SrSbAsO6 (P312) / PBEsol / elastic Debye temperature θD 446.6 K
Au4Y3As4 (Immm) / HISS / density of states within about 0.4 eV of the Fermi energy 0.298 states/eV per atom